[r²SCAN] Au₆ZrMg₅ (space group Immm): real part of the dielectric constant at a wavelength of 633 nm = -18, imaginary permittivity ε″ at 633 nm = 18